First-principles data

[PBEsol] monoclinic TiPd7 (space group C2/m) (remark: doubtful: it relaxed to a cell whose proportions differ from the given one's by over 8%): density of states N(E) averaged over approximately E_F ± 0.4 eV = 0.872 states/eV per atom
[LDA] 1T'-TaTe2 (space group C2/m): density of states N(E) averaged over approximately E_F ± 0.4 eV = 0.402 states/eV per atom
[r2SCAN] CoNi3Cu4 (space group P4mm), Li substituting for Cu (site 2 of 3), 1 in 16: density of states N(E) averaged over approximately E_F ± 0.4 eV = 0.646 states/eV per atom, DOS spin polarization near E_F = -53.41 %, total spin moment per cell = 14.55 μB, largest local spin magnetic moment μ_spin = 1.991 μB
[HSE06] rhombohedral Rh2ZnSn4 (space group R-3m): density of states N(E) averaged over approximately E_F ± 0.4 eV = 0.345 states/eV per atom
[r2SCAN] Nb2GaC MAX phase (space group P63/mmc), Ti substituting for Nb, 1 in 16: density of states N(E) averaged over approximately E_F ± 0.4 eV = 0.384 states/eV per atom
[BLYP] monoclinic ZrNbIr10 (space group C2/m): density of states N(E) averaged over approximately E_F ± 0.4 eV = 0.866 states/eV per atom
[HISS] tetragonal Ca2Ni4ZnP3 (space group P-4m2), neutral Ni monovacancy (V_{Ni}) (site 2 of 3), periodic cell with 30 atoms: density of states N(E) averaged over approximately E_F ± 0.4 eV = 0.312 states/eV per atom
[r2SCAN] monoclinic Zr2PdGe2 (space group C2/m), substitutional Si on the Ge site (Si_{Ge}) (next to 1 Ge, 3 Pd and 5 Zr), 1 out of 12: density of states N(E) averaged over approximately E_F ± 0.4 eV = 0.447 states/eV per atom